Calculated properties

formula  space group  method  result
Sn3InPt4Y2  #115  r2SCAN  bare plasma frequency ωpl 4.72 eV; rms Fermi velocity ⟨v_F²⟩^(1/2) 6.22 ×10⁵ m/s; ρλ 14.3 ×10⁻¹⁶ Ω m²; minimum plasma frequency 3.92 eV; largest principal plasma frequency 5.08 eV; ρλ product along the best axis 12.4 ×10⁻¹⁶ Ω m²
Al13Ru4  #12  r2SCAN  volume per atom 15.2 A^3/atom
Zn7Pd2Mg3  #166  r2SCAN  unscreened free-electron (Drude) plasma energy 5.71 eV; unscreened plasma energy (minimum over polarisation directions) 5.51 eV; lowest volume plasmon energy Ep 11.18 eV; plasmonic figure of merit −ε′/ε″ at 633 nm 0.99; fraction of incident sunlight absorbed by an opaque specimen 24 %; light transmittance τv of a 10 nm layer 24 %
BaZn2Al2  I4/mmm  r2SCAN  R at λ = 450 nm 53 %; R at λ = 550 nm 57 %; R at λ = 633 nm 55 %; R at λ = 650 nm 56 %
Al2CuBr8  #12  r²SCAN+rVV10 shifted to the HSE06 gap  refractive index n (λ → ∞) 1.88; electronic dielectric constant 3.52; refractive index at 589 nm 2.09; long-wavelength refractive-index anisotropy 0.166; Δn at 589 nm 0.263; energy at which direct absorption first reaches 1 per micrometre 2.15 eV
Lu5Ge3O  P63/mcm  r2SCAN  Bader partial charge averaged over Lu sites 1.55 e; Bader partial charge averaged over Ge sites -2.08 e; Bader partial charge averaged over O sites -1.50 e
AlTcSi  #129  r²SCAN shifted to the HSE06 gap  ordinary index no at 589 nm (E ⊥ c) 4.44; c-axis refractive index at 589 nm 4.79
Ga2Ag4Y3  #12  r2SCAN  elastic modulus c11 124 GPa; elastic modulus c12 62.0 GPa; elastic modulus c13 51.0 GPa; elastic modulus c22 156 GPa; elastic modulus c23 61.3 GPa; elastic modulus c33 114 GPa
Zn2AuCaGe  #107  r2SCAN  DOS at the Fermi level (SOC included) 0.29 per eV per atom
Bi4In2Ra3  #12  r²SCAN+rVV10  minimum In–Bi interatomic distance 2.97 Å; minimum Ra–Bi interatomic distance 3.64 Å
In2Zn9Y  #166  r2SCAN  real dielectric function ε1(633 nm) -20; ε2 at 633 nm 34
Pd4Hf3P3  #62  r2SCAN  R at λ = 450 nm 51 %; R at λ = 550 nm 51 %; R at λ = 633 nm 50 %; R at λ = 650 nm 50 %